First-principles data

compound	symmetry	system	functional	result
AuAg2InSn4	P-3m1	-	r²SCAN	theoretical band gap 0.00 eV
C6H14Te5	C2	at 3 GPa	r²SCAN+D3(BJ)	volume 12.3 Å³ per atom
MoF₆	Im-3m	pressurized to 6 GPa	HSE06+D3	theoretical band gap 6.16 eV
ordered Pb₃Cd₂Se₂Te₀.₅S₂.₅	Pm	-	r²SCAN	mean distance from the Cd site to its 6 nearest neighbours 2.883 Å
WRhNi₂	I4/mmm	-1% (100) biaxial strain	WC	mean Fermi velocity 3.231 10⁵ m/s
Sc4CoCu2Ga	R-3m	+2.4% biaxial strain in the (10-10) plane	PBEsol	volume 16.9 Å³ per atom
ZrCu₃S₄	P-43m	-	TM	density of states within about 0.2 eV of the Fermi level 1.044 states/eV per atom
Zr2Si	I4/mcm	-2.4% uniaxial strain along [110]	vdW-DF-C09	density of states within about 0.2 eV of the Fermi level 0.575 states/eV per atom